Simulation summary

ordered In₀.₅Al₀.₅BSb₂ (Cm, No. 8), -1% (001) biaxial strain; PET-OMAD-S (machine-learned potential); E_strained − E_unstrained: 1.724 meV/atom; mean in-plane stress σ∥ (positive = tensile): -1.175 GPa